r2SCAN+rVV10 with HSE06 band edges run on barium disulfide [C2/c], arsenic substituting for sulfur finished: unpaired electron count at charge 0 = 1, unpaired electron count at charge -1 = 0.00
HSE06 run on Ba3Cr2S6 [R-3c], (11-20) surface, ending in 2 Ba over 2 S, from the bulk band edges finished: VBM depth below vacuum = 3.88 eV
r²SCAN run on Zr5Pt1.5Ir1.5 [P6_3/mcm], random mixed crystal finished: volume = 19.6 Å³ per atom
r2SCAN with HSE06 band edges run on La2O8S2Ta3 [Pnnm], fluorine substituting for oxygen, Wyckoff site 8h, x = 0.21, y = 0.72, z = 0.25, growth conditions giving the lowest defect formation energy (remark: further charges may be stable) finished: formation energy with the Fermi level at midgap = 1.07 eV